First-principles data

| formula | space group | case | theory | result |
|---|---|---|---|---|
| Ba$_{2}$AgAuIn | Imm2 | - | LDA | DOS within ~0.4 eV of E$_{F}$ 0.613 states/eV per atom |
| LaAuAl | C2/m | - | GGA-PBEsol | K$_{0}$ 55 GPa |
| Cr$_{3}$NbTi$_{2}$N$_{6}$ | P3m1 | - | GGA-PBEsol | DOS within ~0.4 eV of E$_{F}$ 0.515 states/eV per atom; degree of spin polarisation around E$_{F}$ 25.40 %; largest single-site spin moment (m$_{max}$) 2.277 Bohr magnetons |
| Hf$_{2}$VS$_{2}$Se$_{4}$ | P$\bar{3}$m1 | +1.6% uniaxial strain along [0001] | r2SCAN+rVV10 | DOS within ~0.2 eV of E$_{F}$ 0.232 states/eV per atom; degree of spin polarisation around E$_{F}$ 77.93 %; largest single-site spin moment (m$_{max}$) 1.412 Bohr magnetons; ΔE vs. the undeformed cell 0.519 meV/atom; σ$_{uniaxial}$ (tensile > 0) 0.477 GPa |
| CuSbTe$_{2}$ | Cmmm | - | WC | K$_{0}$ 71 GPa |
| Sr2CaRuO6 | I4/m | - | HSE12s | net magnetic moment μ 0.2 μB/atom |
| SrMg$_{2}$InGe | I4mm | at 4.5 GPa | PBEsol+D3(BJ) | DOS within ~0.2 eV of E$_{F}$ 0.264 states/eV per atom |
| PtN2 | Pa-3 | +1% uniaxial strain along [001] | mTASK | electron effective mass m* 0.48 mₑ |